Computed values

| compound | symmetry | system | functional | remark | result | lab value |
|---|---|---|---|---|---|---|
| wurtzite AlN | P63mc | -1.5% uniaxial strain along [11-20] | HSE06@PBE | - | theoretical band-gap energy 5.5 eV | unstrained AlN (2H, P63mc): band gap 6.2 eV (300 K) |
| trigonal Mg<sub>3</sub>PSb | P3m1, #156 | - | GGA-PBEsol | without LO-TO splitting | highest optical phonon frequency at Γ 303 cm⁻¹ | - |
| monoclinic ordered Al<sub>1.5</sub>Ga<sub>0.5</sub>O<sub>3</sub> | Cm, #8 | -3% (010) biaxial strain | r2SCAN meta-GGA | - | electron effective mass 0.38 m_0 | - |
| tetragonal TiNbO<sub>4</sub> | I-4m2, #119 | applied [100]–[001] shear of +1.12% | MACE-MPA-0 (machine-learned potential) | - | strain energy per atom 0.181 meV atom⁻¹; tangential stress 0.430 GPa | - |
| orthorhombic AlB<sub>2</sub>N<sub>3</sub> | Fmm2, #42 | - | rVV10 | without LO-TO splitting | highest optical phonon frequency at Γ 1170 cm⁻¹ | - |
| monoclinic Pb<sub>6</sub>S<sub>3</sub>SeTe<sub>2</sub> | C2/m, #12 | ε<sub>biax</sub> = +1% in the (100) plane, all other strains zero | GGA-PBE | doubtful | electron effective mass 0.15 m_0 | - |
| monoclinic Mg<sub>5</sub>CdO<sub>6</sub> | C2/m, #12 | - | DFT-LDA | doubtful | reciprocal of the direction-averaged inverse hole effective mass 2.931 m_0 | - |
| CsKCr4O9 | C2/m | - | PBE+U | - | atomic volume 14 Å^3/atom | - |